Calculated properties

According to an optimally tuned hybrid (PBE-based), LiGe2N3 [Cmc2_1] has a tuned fraction of short-range exact exchange of 24.5 % and a quadratic spread of the Wannier function used to tune the functional of 1.43 Å².